Computed values

compound; space group; case; functional; remark; result; measured
MgTl₂SnTe₄; I4̄2m; point defect Sb_Sn, 1 in 4; DD-r2SCANH; doubtful; "theoretical largest energy gap near the Fermi level 0.355 eV; theoretical gap between the highest occupied and lowest unoccupied levels 0.355 eV"; -
Ba2CaB2S6; C2/m; (100) surface, 5.0 Å film; GGA-PBEsol; -; electron affinity 1.81 eV; -
La2InGa; P4/mmm; (110) surface, 5.4 Å film; GGA-PBEsol; -; theoretical band gap E_g 0.00 eV; -
MgAgAs-type ErNiSb; -; -; GGA-PBEsol; -; "cell parameter a 6.251 Å; density 9.454 g/cm3; mean nearest-neighbour (NN) spacing 2.707 Å; separation of the closest pair of atoms 2.707 Å"; a = 6.247 Å (half-Heusler, MgAgAs type)
Ni6Cu2SnPb11; Pm; -; HISS; -; volume 21.1 Å³/atom; -
IrNiO₄; -; slab model of the (010) surface, about 12 Å thick ({110} on the underlying tetragonal axes), with S for the outermost O; r²SCAN; -; "density of states within about 0.2 eV of the Fermi energy 0.454 states/eV per atom; spin polarization near E_F 39.96 %; largest single-site spin moment (m_max) 1.422 μB"; -
Y₃Pd₃Ag₂; P6₃/mcm; -; BEEF-vdW; -; density of states within about 0.4 eV of the Fermi energy 0.630 states/eV per atom; -
α-lead(II) oxide; P4/nmm; point defect Na_Pb, 1 in 16; HSE; -; "theoretical largest energy gap near the Fermi level 1.942 eV; theoretical gap between the highest occupied and lowest unoccupied levels 0.000 eV"; undoped PbO (α-PbO litharge, tetragonal, P4/nmm): band gap = 1.92 eV